Relaxed structures from a DFT study of interstitial O near the interface of amorphous HfO2 on amorphous In2O3

They can include metastable forms and reference structures, such as a clean host or a free molecule. Learned potentials proposed many of the starting structures, and made any amorphous part.

A periodic cell (Hf40In52O159, charge +1, net moment 1 μB), relaxed in r2SCAN:
251
Lattice="11 0 0 0 11 0 0 0 26.2338" pbc="T T T"
O 10.874 9.462 0.023
Hf 7.71 8.125 0.198
Hf 5.559 5.473 0.328
O 9.515 7.145 0.292
O 5.838 9.471 0.252
O 10.966 4.537 0.452
In 1.832 5.612 0.496
In 9.787 0.185 0.61
O 1.064 0.774 0.559
O 3.871 6.439 0.573
O 7.717 0.858 0.725
O 2.695 3.633 0.984
O 2.715 9.556 1.184
In 0.743 2.797 1.28
In 5.741 0.338 1.386
In 4.375 8.294 1.424
O 3.781 1.235 1.586
O 6.468 7.21 1.651
O 8.638 9.351 1.663
O 9.886 1.939 1.859
In 10.653 8.357 1.91
In 7.927 2.878 2.033
O 5.565 4.597 2.108
O 1.457 7.172 2.095
In 2.124 0.141 2.456
O 6.108 2.009 2.633
In 4.181 3.044 2.694
O 8.252 4.773 2.935
O 1.074 5.048 2.87
O 0.208 10.182 3.079
O 1.384 2.03 3.215
O 5.6 10.148 3.21
In 7.461 9.171 3.335
In 6.502 5.931 3.446
O 4.253 7.519 3.415
In 10.12 5.368 3.576
O 10.006 7.476 3.729
In 10.29 1.446 3.882
In 2.443 6.465 3.879
O 8.259 2.055 4.096
O 3.499 4.502 4.167
O 7.16 7.567 4.506
O 2.679 10.587 4.489
In 6.344 0.968 4.57
O 4.356 2.008 4.64
O 10.469 3.473 4.607
In 1.581 3.634 4.656
In 4.244 9.078 4.868
O 7.894 10.462 4.898
In 0.81 9.633 5.077
O 2.246 8.072 5.309
O 6.443 5.001 5.404
In 8.315 3.591 5.551
O 1.315 5.585 5.604
O 10.691 0.495 5.664
O 9.274 5.486 5.669
In 8.956 7.514 5.653
In 4.811 3.722 5.816
In 3.21 0.882 6.134
O 6.696 2.385 6.227
O 5.097 10.695 6.155
O 1.811 2.544 6.41
O 10.351 8.904 6.455
O 4.631 7.928 6.646
In 8.967 10.566 6.642
In 2.664 6.738 7.037
In 10.789 4.971 7.061
O 4.207 5.206 7.223
In 6.033 6.34 7.152
O 7.598 7.878 7.191
O 4.209 2.354 7.446
O 9.648 3.119 7.373
In 0.331 1.561 7.524
O 1.869 10.852 7.534
In 5.999 1.386 7.892
In 5.733 9.333 7.902
O 7.384 10.769 8.054
O 1.611 5.015 8.16
O 10.124 6.502 8.332
O 10.099 0.092 8.368
In 0.296 9.19 8.549
In 2.966 3.565 8.577
O 7.306 5.128 8.589
O 1.719 7.698 8.594
O 4.676 10.994 8.997
In 8.268 7.146 9.1
O 5.943 7.618 9.102
O 1.517 2.086 9.347
In 8.704 3.47 9.329
In 2.613 0.216 9.566
O 6.634 2.371 9.62
In 0.751 6.046 9.75
O 9.517 8.851 9.685
O 10.497 4.307 9.907
In 8.617 10.796 9.989
O 4.048 4.221 10.176
In 6.046 4.468 10.184
O 1.209 9.943 10.39
O 9.329 1.791 10.624
O 6.695 9.958 10.765
In 5.564 0.725 10.875
In 0.361 2.849 11.086
O 7.934 7.286 11.194
O 3.572 7.451 11.228
In 5.687 8 11.164
O 3.572 1.577 11.29
O 7.855 4.259 11.29
O 1.675 4.728 11.541
O 0.474 7.157 11.459
O 3.571 0.054 11.618
O 5.747 5.899 11.729
In 9.698 8.272 11.808
In 2.01 8.653 11.834
In 3.667 5.448 11.956
O 9.021 10.282 12.064
In 8.26 2.572 12.418
O 6.715 1.157 12.49
O 0.95 1.591 12.749
In 7.683 5.852 12.748
O 10.231 3.684 12.86
In 0.225 5.515 12.953
O 4.479 3.752 13.125
In 2.96 2.402 13.226
O 5.829 8.682 13.187
In 10.487 -0.001 13.319
O 0.213 9.059 13.29
In 7.203 10.244 13.253
O 9.511 6.8 13.415
O 3.088 8.986 13.587
O 9.255 1.574 14.012
O 7.209 3.502 14.157
O 1.602 3.915 14.23
O 3.985 6.103 14.176
O 3.629 1.037 14.621
Hf 0.082 2.656 14.614
O 6.728 6.043 14.585
Hf 4.536 8.097 14.723
O 8.747 9.307 14.685
Hf 5.415 4.35 14.81
O 0.782 6.426 14.759
In 2.247 10.429 14.784
O 0.502 0.556 15.136
Hf 10.446 8.04 15.124
O 6.889 0.37 15.154
Hf 2.444 5.539 15.544
Hf 7.924 2.226 15.617
O 9.668 3.666 15.646
O 1.196 8.845 15.725
O 3.587 3.867 15.92
O 6.197 8.454 15.853
O 3.863 9.774 16.072
Hf 4.92 0.628 16.198
O 5.899 2.63 16.256
O 9.241 6.557 16.282
O 3.354 7.2 16.355
Hf 7.159 6.857 16.453
Hf 8.081 10.089 16.49
O 9.134 0.854 16.586
O 0.878 2.466 16.607
O 5.702 5.386 16.717
O 10.054 9.405 16.907
Hf 9.398 4.758 17.298
Hf 0.086 0.766 17.392
O 1.754 5.076 17.388
Hf 2.27 8.546 17.386
O 8.039 3.25 17.477
O 6.248 10.732 17.487
O 3.669 1.186 17.638
Hf 2.567 3.132 17.648
O 7.849 8.382 17.777
O 1.528 10.431 17.881
Hf 6.24 4.005 18.003
O 0.668 7.503 18.151
O 7.656 5.63 18.254
O 4.395 3.467 18.556
O 10.614 4.461 18.798
Hf 9.912 8.624 18.803
O 8.481 10.392 18.822
O 10.086 1.553 19.043
O 1.5 1.682 18.953
Hf 6.573 9.677 19.124
O 3.172 9.041 19.21
Hf 2.926 0.16 19.371
Hf 1.217 5.833 19.378
O 5.845 7.836 19.386
O 2.128 3.894 19.649
O 3.163 6.252 19.61
O 9.081 7.179 19.91
O 4.964 10.719 19.914
Hf 0.24 2.926 20.13
O 6.144 4.463 20.091
Hf 7.158 6.398 20.214
O 10.503 9.88 20.255
Hf 8.948 0.59 20.43
Hf 4.088 3.677 20.524
Hf 4.036 7.674 20.52
O 7.21 1.784 20.601
O 0.537 7.401 20.684
O 3.675 1.706 20.785
O 7.187 10.225 21.065
O 0.287 4.899 21.204
O 1.936 10.741 21.213
O 9.588 2.476 21.346
O 8.435 5.126 21.302
Hf 5.623 0.771 21.53
O 5.49 6.64 21.525
Hf 0.854 9.089 21.737
Hf 7.458 3.476 21.83
Hf 9.913 6.518 21.84
O 1.094 2.455 22.001
O 3.198 4.709 22.009
O 7.815 7.58 22.001
O 2.806 8.056 22.07
O 5.379 2.846 22.156
O 9.335 0.102 22.377
O 10.027 8.505 22.656
O 4.265 10.915 22.736
Hf 2.472 1.04 22.821
Hf 8.056 9.539 22.881
Hf 1.322 4.424 23.023
O 6.477 4.758 23.221
O 0.656 6.433 23.242
Hf 10.243 1.764 23.279
Hf 6.499 6.779 23.378
O 6.796 0.298 23.523
O 8.228 2.764 23.514
Hf 4.461 4.366 23.617
O 6.173 8.807 23.654
O 0.818 0.565 23.816
O 3.013 2.788 23.825
O 1.168 9.002 23.841
O 9.214 6.258 23.913
O 10.779 3.622 24.038
O 4.575 6.402 23.997
Hf 2.642 7.286 24.015
O 2.498 5.197 24.537
Hf 5.039 10.284 24.53
Hf 10.482 7.837 24.694
O 8.596 8.999 24.807
O 3.139 0.38 24.889
O 3.541 8.877 24.944
O 9.37 1.103 25.018
Hf 7.439 1.746 25.085
In 9.395 4.707 25.321
O 6.893 6.535 25.433
O 4.975 3.867 25.526
O 5.487 1.117 25.572
O 1.291 7.346 25.64
Hf 1.795 10.031 25.573
In 3.569 2.206 25.865
O 7.834 3.573 26.18

A periodic cell (Hf40In52O159, charge +1, net moment 1 μB), relaxed in r2SCAN:
251
Lattice="11 0 0 0 11 0 0 0 26.2338" pbc="T T T"
O 10.879 9.496 0.005
Hf 7.718 8.141 0.218
Hf 5.576 5.488 0.329
O 9.527 7.157 0.269
O 5.836 9.472 0.258
O 10.993 4.579 0.399
O 3.888 6.457 0.522
In 9.837 0.238 0.643
O 1.059 0.84 0.567
In 1.806 5.703 0.572
O 7.731 0.877 0.751
O 2.72 3.687 0.99
O 2.788 9.683 1.11
In 5.726 0.347 1.393
In 0.76 2.917 1.409
In 4.31 8.297 1.413
O 3.779 1.279 1.591
O 6.496 7.188 1.64
O 8.657 9.341 1.672
O 9.899 1.998 1.896
In 10.717 8.325 1.893
In 7.921 2.869 2.044
O 5.578 4.606 2.103
O 1.507 7.251 2.074
In 2.117 0.156 2.445
O 6.095 2.019 2.648
In 4.185 3.072 2.697
O 0.999 4.755 2.891
O 8.246 4.726 3.027
O 0.187 10.191 3.047
O 5.61 10.167 3.229
O 1.364 1.958 3.287
In 7.471 9.178 3.335
O 4.245 7.501 3.392
In 6.487 5.936 3.453
In 10.141 5.344 3.61
In 2.352 6.442 3.782
O 10.038 7.47 3.756
In 10.284 1.445 3.919
O 8.241 1.996 4.101
O 3.498 4.509 4.17
O 7.151 7.571 4.502
O 2.659 10.556 4.494
In 6.324 0.945 4.574
O 4.334 1.987 4.653
In 1.575 3.607 4.65
O 10.428 3.432 4.791
In 4.212 9.043 4.846
In 0.762 9.575 5.009
O 7.863 10.423 4.953
O 2.217 8.049 5.28
O 6.395 4.991 5.413
In 8.266 3.581 5.51
O 1.269 5.593 5.55
O 10.698 0.463 5.686
O 9.197 5.49 5.654
In 8.941 7.52 5.658
In 4.779 3.695 5.822
In 3.178 0.861 6.127
O 6.673 2.366 6.24
O 5.07 10.669 6.18
O 1.822 2.555 6.432
O 10.347 8.898 6.474
O 4.59 7.889 6.63
In 8.967 10.56 6.663
In 10.744 4.914 6.96
In 2.599 6.732 6.988
In 5.994 6.315 7.142
O 4.151 5.178 7.232
O 7.549 7.875 7.188
O 9.613 3.097 7.429
In 0.309 1.592 7.517
O 4.186 2.311 7.487
O 1.865 10.895 7.609
In 5.98 1.347 7.903
In 5.697 9.308 7.861
O 1.536 5.015 8.111
O 7.383 10.74 8.109
O 10.056 6.444 8.248
O 10.1 0.111 8.386
In 2.953 3.622 8.534
In 0.358 9.286 8.537
O 7.257 5.126 8.595
O 1.689 7.703 8.6
In 8.258 7.142 9.064
O 5.9 7.627 9.106
O 4.697 10.918 9.051
O 1.481 2.18 9.35
In 8.68 3.485 9.333
In 2.652 0.377 9.584
O 6.6 2.349 9.638
In 0.647 6.057 9.664
O 9.546 8.847 9.674
O 10.413 4.373 10.009
In 8.619 10.797 9.987
O 4.01 4.242 10.175
In 6.011 4.45 10.182
O 1.29 10.041 10.407
O 9.32 1.794 10.627
In 5.548 0.773 10.908
O 6.652 9.957 10.946
In 0.351 2.888 11.08
O 7.914 7.261 11.161
In 5.692 7.969 11.153
O 3.572 1.173 11.333
O 7.814 4.245 11.297
O 0.417 7.134 11.402
O 3.572 7.502 11.434
O 1.666 4.735 11.543
O 5.716 5.879 11.734
In 1.898 8.611 11.746
In 9.656 8.254 11.793
In 3.643 5.422 11.987
O 9.053 10.281 12.052
In 8.27 2.57 12.415
O 6.716 1.174 12.53
O 0.96 1.606 12.735
In 7.664 5.836 12.743
O 10.224 3.678 12.872
In 0.211 5.507 12.924
In 3.032 2.245 13.06
O 4.445 3.714 13.137
O 5.993 8.463 13.248
O 0.235 9.034 13.245
In 7.231 10.243 13.221
In 10.555 0.006 13.259
O 9.499 6.797 13.401
O 4.314 9.861 13.353
O 3.028 9.309 13.536
O 9.267 1.557 13.995
O 7.207 3.522 14.151
O 1.612 3.929 14.24
O 4.006 6.122 14.199
Hf 0.113 2.668 14.599
O 6.756 6.044 14.603
O 3.594 1.096 14.706
O 0.801 6.444 14.702
O 8.75 9.272 14.693
Hf 5.406 4.361 14.809
Hf 4.592 8.138 14.847
O 6.913 0.348 15.14
O 0.411 0.567 15.135
Hf 10.467 8.032 15.103
In 2.207 10.597 15.197
Hf 2.44 5.514 15.514
Hf 7.954 2.238 15.587
O 9.689 3.655 15.637
O 1.26 8.794 15.674
O 3.615 3.891 15.944
O 6.185 8.418 15.924
O 3.919 9.76 16.101
Hf 4.989 0.68 16.206
O 5.921 2.621 16.245
O 9.29 6.546 16.272
O 3.372 7.202 16.361
Hf 7.217 6.828 16.471
Hf 8.125 10.106 16.491
O 9.129 0.877 16.602
O 0.902 2.435 16.61
O 5.734 5.379 16.72
O 10.112 9.45 16.906
Hf 9.43 4.743 17.294
Hf 0.061 0.773 17.429
O 1.73 5.072 17.357
Hf 2.258 8.483 17.424
O 8.053 3.255 17.455
O 6.282 10.74 17.483
O 3.711 1.199 17.641
Hf 2.582 3.141 17.646
O 1.629 10.473 17.692
O 7.898 8.388 17.75
Hf 6.266 4.008 18.014
O 0.642 7.487 18.127
O 7.693 5.632 18.25
O 4.415 3.476 18.549
O 10.623 4.451 18.8
Hf 9.916 8.629 18.805
O 8.504 10.395 18.82
O 10.074 1.586 19.047
O 1.498 1.653 18.963
Hf 6.594 9.678 19.122
O 3.122 9.067 19.209
O 5.854 7.84 19.344
Hf 2.951 0.168 19.365
Hf 1.213 5.825 19.385
O 3.141 6.323 19.533
O 2.147 3.896 19.626
O 9.061 7.214 19.916
O 4.976 10.685 19.919
Hf 0.255 2.926 20.148
O 6.156 4.474 20.086
Hf 7.158 6.409 20.233
O 10.561 9.911 20.2
Hf 8.945 0.61 20.437
Hf 4.118 3.658 20.526
Hf 4.043 7.692 20.504
O 7.216 1.797 20.59
O 0.524 7.408 20.65
O 3.703 1.694 20.757
O 7.209 10.235 21.052
O 0.307 4.902 21.187
O 1.953 10.755 21.21
O 8.452 5.129 21.285
O 9.596 2.485 21.354
Hf 5.643 0.764 21.545
O 5.487 6.672 21.501
Hf 0.873 9.096 21.719
Hf 7.468 3.487 21.836
Hf 9.917 6.527 21.844
O 1.111 2.46 21.994
O 3.215 4.717 21.968
O 7.809 7.584 22.002
O 2.801 8.062 22.038
O 5.389 2.843 22.149
O 9.351 0.108 22.366
O 10.029 8.523 22.625
O 4.268 10.926 22.731
Hf 2.481 1.054 22.829
Hf 8.061 9.552 22.886
Hf 1.337 4.436 23.026
O 6.472 4.787 23.182
O 0.665 6.451 23.208
Hf 10.242 1.775 23.298
Hf 6.494 6.806 23.39
O 6.797 0.32 23.503
O 8.222 2.772 23.519
Hf 4.453 4.396 23.614
O 6.169 8.835 23.634
O 0.826 0.59 23.833
O 3.007 2.82 23.81
O 1.169 9.034 23.811
O 9.227 6.277 23.896
O 10.769 3.646 24.003
O 4.574 6.435 23.965
Hf 2.635 7.308 24.007
O 2.517 5.224 24.503
Hf 5.038 10.3 24.54
Hf 10.484 7.87 24.683
O 8.589 9.003 24.795
O 3.15 0.43 24.87
O 3.535 8.912 24.912
O 9.366 1.104 25.022
Hf 7.443 1.767 25.109
In 9.407 4.741 25.323
O 6.903 6.55 25.42
O 4.995 3.883 25.505
O 5.497 1.126 25.581
O 1.288 7.372 25.604
Hf 1.787 10.09 25.555
In 3.552 2.246 25.876
O 7.848 3.591 26.183

A periodic cell (Hf40In52O159, charge +2), relaxed in r2SCAN:
251
Lattice="11 0 0 0 11 0 0 0 26.2338" pbc="T T T"
O 10.875 9.483 0.01
Hf 7.717 8.129 0.213
Hf 5.612 5.449 0.333
O 9.524 7.141 0.272
O 5.836 9.457 0.264
O 10.986 4.568 0.438
In 1.838 5.653 0.508
O 3.914 6.411 0.528
In 9.817 0.217 0.628
O 1.069 0.815 0.567
O 7.726 0.875 0.747
O 2.722 3.656 0.992
O 2.75 9.624 1.136
In 5.739 0.329 1.396
In 0.765 2.876 1.378
In 4.324 8.272 1.364
O 3.791 1.25 1.594
O 6.521 7.16 1.639
O 8.665 9.342 1.667
O 9.909 1.97 1.882
In 10.718 8.323 1.881
In 7.933 2.853 2.043
O 5.6 4.576 2.112
O 1.487 7.178 2.057
In 2.131 0.143 2.446
O 6.112 1.997 2.653
In 4.2 3.047 2.699
O 1.04 4.792 2.907
O 8.262 4.699 3.055
O 0.21 10.176 3.061
O 5.635 10.157 3.243
O 1.39 1.966 3.269
In 7.494 9.168 3.336
In 6.506 5.925 3.443
O 4.261 7.493 3.353
In 10.157 5.338 3.597
O 10.055 7.456 3.73
In 2.403 6.427 3.782
In 10.31 1.413 3.9
O 8.273 1.975 4.095
O 3.521 4.497 4.171
O 7.18 7.556 4.497
O 2.694 10.556 4.494
In 6.361 0.938 4.571
O 4.362 1.984 4.654
O 10.457 3.42 4.726
In 1.597 3.601 4.656
In 4.248 9.042 4.802
In 0.811 9.574 5.023
O 7.902 10.405 4.958
O 2.257 8.035 5.259
O 6.435 4.986 5.401
In 8.314 3.584 5.483
O 1.313 5.579 5.569
In 8.986 7.52 5.629
O 10.743 0.464 5.683
O 9.26 5.489 5.672
In 4.819 3.691 5.817
In 3.222 0.857 6.126
O 6.717 2.375 6.223
O 5.127 10.68 6.161
O 1.865 2.558 6.432
O 10.398 8.884 6.472
O 4.644 7.884 6.571
In 9.024 10.545 6.657
In 10.797 4.945 7.005
In 2.661 6.72 6.975
In 6.053 6.319 7.101
O 4.21 5.174 7.238
O 7.615 7.891 7.167
O 9.673 3.11 7.404
In 0.358 1.595 7.513
O 4.23 2.302 7.478
O 1.915 10.88 7.6
In 5.76 9.312 7.782
In 6.03 1.345 7.874
O 1.599 5.025 8.137
O 7.447 10.745 8.124
O 10.139 6.484 8.293
O 10.171 0.105 8.372
In 2.995 3.604 8.528
O 7.303 5.144 8.575
O 1.748 7.698 8.577
In 0.403 9.263 8.56
O 5.936 7.626 9.019
O 4.764 10.894 9.02
In 8.306 7.156 9.052
In 8.712 3.503 9.3
O 1.535 2.158 9.352
In 2.692 0.322 9.574
O 6.66 2.359 9.594
In 0.755 6.074 9.719
O 9.571 8.869 9.667
O 10.455 4.398 9.954
In 8.711 10.849 9.951
In 6.034 4.446 10.148
O 4.04 4.168 10.2
O 1.343 9.994 10.44
O 9.378 1.84 10.6
In 5.609 0.749 10.853
In 0.392 2.923 11.049
In 5.669 7.955 11.026
O 7.903 7.304 11.138
O 6.63 9.909 11.083
O 3.633 1.055 11.32
O 7.843 4.297 11.258
O 3.565 7.458 11.264
O 0.442 7.176 11.436
O 1.668 4.78 11.519
O 5.716 5.886 11.697
In 9.66 8.285 11.785
In 1.956 8.616 11.873
In 3.657 5.41 11.986
O 9.106 10.351 11.991
O 6.759 1.303 12.437
In 8.332 2.656 12.403
O 1.017 1.651 12.706
In 7.65 5.866 12.712
O 10.242 3.694 12.841
In 0.214 5.538 12.943
In 3.106 2.163 12.995
O 4.419 3.697 13.13
In 10.607 0.066 13.209
O 5.694 8.165 13.213
In 7.365 10.475 13.235
O 0.145 9.069 13.285
O 9.47 6.805 13.377
O 2.979 9.004 13.632
O 5.491 9.486 13.628
O 9.27 1.556 13.974
O 7.181 3.506 14.156
O 1.531 4.011 14.241
O 3.938 6.055 14.238
O 3.677 0.983 14.595
Hf 0.113 2.681 14.603
O 6.74 5.986 14.575
O 0.759 6.504 14.728
O 8.623 9.286 14.656
Hf 5.354 4.329 14.829
Hf 4.352 8.074 14.923
In 2.223 10.464 14.889
O 0.501 0.586 15.098
Hf 10.378 8.041 15.098
O 6.911 0.43 15.164
Hf 2.357 5.487 15.545
Hf 7.934 2.256 15.607
O 9.671 3.663 15.634
O 1.138 8.855 15.752
O 3.55 3.855 15.947
O 6.042 8.338 15.935
Hf 4.913 0.652 16.219
O 3.76 9.771 16.196
O 5.882 2.628 16.263
O 9.229 6.544 16.253
O 3.228 7.179 16.417
Hf 7.142 6.829 16.456
Hf 8.076 10.127 16.483
O 9.149 0.864 16.578
O 0.881 2.477 16.6
O 5.678 5.366 16.711
O 10.016 9.344 16.847
Hf 9.4 4.762 17.294
Hf 0.072 0.828 17.423
O 1.672 5.059 17.39
O 8.034 3.259 17.463
Hf 2.204 8.557 17.474
O 6.235 10.712 17.454
O 3.638 1.198 17.633
Hf 2.553 3.149 17.68
O 7.831 8.393 17.738
O 1.458 10.442 17.906
Hf 6.235 4.003 18.016
O 7.644 5.635 18.241
O 0.605 7.504 18.173
O 4.389 3.467 18.566
O 10.578 4.464 18.821
Hf 9.875 8.63 18.803
O 8.475 10.403 18.793
O 1.482 1.706 18.961
O 10.064 1.578 19.052
Hf 6.561 9.684 19.119
O 3.139 9.079 19.24
Hf 2.911 0.183 19.397
Hf 1.183 5.835 19.403
O 5.836 7.851 19.375
O 3.117 6.316 19.553
O 2.123 3.917 19.663
O 9.051 7.202 19.903
O 4.964 10.74 19.897
O 6.136 4.47 20.089
Hf 0.222 2.943 20.16
Hf 7.141 6.403 20.226
O 10.474 9.886 20.25
Hf 8.934 0.594 20.438
Hf 4.09 3.672 20.541
Hf 4.023 7.681 20.519
O 7.202 1.795 20.596
O 0.513 7.402 20.694
O 3.658 1.708 20.79
O 7.192 10.232 21.048
O 0.275 4.903 21.214
O 1.906 10.766 21.214
O 8.43 5.129 21.288
O 9.573 2.48 21.359
Hf 5.626 0.774 21.541
O 5.475 6.652 21.506
Hf 0.837 9.101 21.734
Hf 7.454 3.483 21.837
Hf 9.895 6.525 21.855
O 1.083 2.465 22.011
O 3.195 4.727 21.995
O 7.801 7.581 22
O 2.788 8.072 22.053
O 5.372 2.846 22.154
O 9.328 0.112 22.382
O 10.012 8.517 22.649
O 4.252 10.915 22.726
Hf 2.467 1.056 22.832
Hf 8.048 9.549 22.886
Hf 1.32 4.431 23.04
O 6.461 4.778 23.198
O 0.656 6.448 23.235
Hf 10.231 1.775 23.299
Hf 6.482 6.798 23.382
O 6.781 0.318 23.507
O 8.212 2.776 23.525
Hf 4.448 4.389 23.622
O 6.161 8.828 23.636
O 0.814 0.586 23.84
O 2.995 2.814 23.821
O 1.161 9.029 23.823
O 9.219 6.267 23.903
O 10.763 3.64 24.035
O 4.559 6.428 23.962
Hf 2.633 7.308 24.003
O 2.502 5.217 24.532
Hf 5.033 10.298 24.528
Hf 10.476 7.86 24.687
O 8.584 9.003 24.802
O 3.145 0.414 24.872
O 3.532 8.898 24.934
O 9.354 1.109 25.028
Hf 7.431 1.768 25.104
In 9.403 4.74 25.341
O 6.897 6.548 25.413
O 4.996 3.86 25.509
O 5.492 1.109 25.585
O 1.288 7.367 25.617
Hf 1.782 10.077 25.555
In 3.561 2.224 25.875
O 7.827 3.605 26.199

A periodic cell (Hf40In52O159, charge +2), relaxed in r2SCAN:
251
Lattice="11 0 0 0 11 0 0 0 26.2338" pbc="T T T"
O 10.875 9.483 0.01
Hf 7.717 8.128 0.212
Hf 5.613 5.448 0.332
O 9.525 7.141 0.271
O 5.837 9.457 0.263
O 10.987 4.568 0.437
In 1.839 5.654 0.508
O 3.914 6.411 0.527
In 9.818 0.217 0.627
O 1.069 0.815 0.567
O 7.726 0.875 0.746
O 2.722 3.656 0.991
O 2.751 9.624 1.136
In 5.739 0.329 1.396
In 0.766 2.876 1.378
In 4.324 8.272 1.364
O 3.791 1.25 1.593
O 6.521 7.159 1.638
O 8.665 9.341 1.666
O 9.909 1.97 1.882
In 10.718 8.323 1.881
In 7.933 2.853 2.043
O 5.6 4.576 2.111
O 1.488 7.178 2.056
In 2.131 0.142 2.446
O 6.112 1.997 2.653
In 4.2 3.047 2.699
O 1.04 4.792 2.907
O 8.262 4.698 3.055
O 0.21 10.176 3.061
O 5.635 10.157 3.242
O 1.39 1.966 3.268
In 7.495 9.168 3.336
In 6.506 5.925 3.443
O 4.261 7.492 3.353
In 10.157 5.338 3.596
O 10.056 7.456 3.73
In 2.403 6.426 3.781
In 10.31 1.413 3.9
O 8.274 1.975 4.095
O 3.521 4.497 4.171
O 7.18 7.555 4.496
O 2.694 10.556 4.493
In 6.361 0.938 4.57
O 4.362 1.984 4.654
O 10.457 3.42 4.726
In 1.597 3.601 4.656
In 4.248 9.042 4.801
In 0.811 9.574 5.023
O 7.902 10.405 4.958
O 2.257 8.034 5.258
O 6.435 4.986 5.4
In 8.314 3.584 5.483
O 1.313 5.579 5.568
In 8.986 7.52 5.629
O 10.743 0.464 5.682
O 9.26 5.489 5.671
In 4.819 3.691 5.817
In 3.222 0.857 6.125
O 6.717 2.375 6.222
O 5.127 10.68 6.161
O 1.865 2.558 6.432
O 10.398 8.884 6.472
O 4.644 7.884 6.57
In 9.024 10.545 6.656
In 10.797 4.945 7.005
In 2.661 6.72 6.974
In 6.052 6.319 7.101
O 4.21 5.174 7.237
O 7.615 7.891 7.166
O 9.673 3.11 7.404
In 0.358 1.595 7.513
O 4.23 2.302 7.478
O 1.915 10.88 7.6
In 5.76 9.312 7.782
In 6.03 1.345 7.874
O 1.599 5.025 8.137
O 7.447 10.745 8.124
O 10.139 6.484 8.293
O 10.171 0.105 8.372
In 2.995 3.603 8.528
O 7.303 5.144 8.575
O 1.748 7.698 8.577
In 0.403 9.263 8.56
O 5.936 7.626 9.018
O 4.764 10.894 9.019
In 8.306 7.156 9.051
In 8.712 3.503 9.3
O 1.535 2.158 9.351
In 2.691 0.322 9.573
O 6.66 2.359 9.593
In 0.755 6.074 9.718
O 9.57 8.869 9.667
O 10.455 4.398 9.954
In 8.711 10.849 9.951
In 6.034 4.446 10.147
O 4.04 4.167 10.2
O 1.343 9.994 10.44
O 9.378 1.84 10.6
In 5.609 0.749 10.853
In 0.391 2.923 11.048
In 5.669 7.955 11.025
O 7.903 7.305 11.138
O 6.629 9.909 11.082
O 3.633 1.055 11.32
O 7.843 4.297 11.257
O 3.564 7.458 11.263
O 0.442 7.176 11.436
O 1.668 4.78 11.518
O 5.716 5.886 11.696
In 9.66 8.285 11.784
In 1.956 8.616 11.873
In 3.657 5.41 11.985
O 9.106 10.351 11.991
O 6.759 1.303 12.437
In 8.332 2.656 12.403
O 1.017 1.651 12.706
In 7.649 5.866 12.711
O 10.242 3.694 12.841
In 0.214 5.537 12.942
In 3.106 2.163 12.994
O 4.419 3.697 13.13
In 10.607 0.066 13.209
O 5.694 8.165 13.212
In 7.364 10.475 13.234
O 0.145 9.069 13.284
O 9.47 6.804 13.376
O 2.978 9.004 13.631
O 5.491 9.486 13.628
O 9.27 1.556 13.974
O 7.181 3.505 14.156
O 1.531 4.011 14.24
O 3.937 6.055 14.238
O 3.677 0.983 14.594
Hf 0.113 2.681 14.603
O 6.74 5.986 14.574
O 0.759 6.504 14.727
O 8.623 9.286 14.655
Hf 5.354 4.329 14.829
Hf 4.351 8.074 14.922
In 2.223 10.464 14.888
O 0.501 0.586 15.098
Hf 10.378 8.041 15.097
O 6.911 0.43 15.164
Hf 2.356 5.487 15.544
Hf 7.934 2.256 15.606
O 9.671 3.663 15.633
O 1.138 8.855 15.751
O 3.55 3.855 15.947
O 6.041 8.338 15.935
Hf 4.912 0.652 16.219
O 3.76 9.771 16.195
O 5.882 2.627 16.262
O 9.229 6.544 16.253
O 3.227 7.179 16.416
Hf 7.141 6.829 16.455
Hf 8.076 10.126 16.483
O 9.149 0.863 16.577
O 0.881 2.477 16.599
O 5.678 5.365 16.711
O 10.015 9.343 16.846
Hf 9.4 4.761 17.293
Hf 0.072 0.828 17.422
O 1.672 5.059 17.389
O 8.034 3.258 17.463
Hf 2.204 8.557 17.474
O 6.235 10.712 17.453
O 3.638 1.198 17.632
Hf 2.553 3.149 17.679
O 7.831 8.393 17.737
O 1.457 10.442 17.905
Hf 6.235 4.003 18.016
O 7.644 5.635 18.241
O 0.605 7.503 18.173
O 4.389 3.467 18.566
O 10.578 4.464 18.821
Hf 9.875 8.63 18.803
O 8.476 10.403 18.792
O 1.482 1.706 18.96
O 10.064 1.578 19.052
Hf 6.561 9.683 19.119
O 3.139 9.078 19.239
Hf 2.911 0.183 19.396
Hf 1.183 5.835 19.402
O 5.836 7.851 19.374
O 3.118 6.316 19.553
O 2.123 3.917 19.663
O 9.051 7.201 19.902
O 4.964 10.74 19.897
O 6.136 4.47 20.088
Hf 0.222 2.943 20.16
Hf 7.141 6.403 20.225
O 10.474 9.886 20.25
Hf 8.934 0.594 20.438
Hf 4.09 3.672 20.541
Hf 4.023 7.681 20.519
O 7.202 1.794 20.595
O 0.513 7.402 20.694
O 3.658 1.707 20.79
O 7.193 10.231 21.048
O 0.275 4.903 21.214
O 1.907 10.766 21.214
O 8.43 5.129 21.288
O 9.573 2.479 21.359
Hf 5.626 0.774 21.54
O 5.475 6.652 21.505
Hf 0.837 9.101 21.734
Hf 7.454 3.483 21.836
Hf 9.895 6.524 21.854
O 1.083 2.465 22.01
O 3.195 4.727 21.995
O 7.801 7.581 21.999
O 2.788 8.072 22.053
O 5.372 2.846 22.153
O 9.328 0.112 22.381
O 10.012 8.517 22.649
O 4.252 10.914 22.725
Hf 2.467 1.056 22.832
Hf 8.048 9.548 22.886
Hf 1.32 4.431 23.039
O 6.461 4.778 23.197
O 0.656 6.448 23.235
Hf 10.231 1.775 23.299
Hf 6.482 6.798 23.381
O 6.781 0.318 23.506
O 8.212 2.775 23.525
Hf 4.448 4.388 23.622
O 6.161 8.828 23.635
O 0.814 0.585 23.84
O 2.995 2.814 23.82
O 1.161 9.029 23.822
O 9.219 6.267 23.903
O 10.763 3.64 24.035
O 4.559 6.428 23.961
Hf 2.633 7.308 24.002
O 2.502 5.217 24.532
Hf 5.033 10.298 24.528
Hf 10.477 7.86 24.687
O 8.584 9.003 24.801
O 3.145 0.413 24.872
O 3.533 8.898 24.933
O 9.354 1.109 25.027
Hf 7.431 1.768 25.104
In 9.403 4.74 25.34
O 6.898 6.547 25.413
O 4.996 3.859 25.508
O 5.492 1.109 25.585
O 1.288 7.367 25.616
Hf 1.782 10.077 25.555
In 3.561 2.224 25.875
O 7.827 3.605 26.198
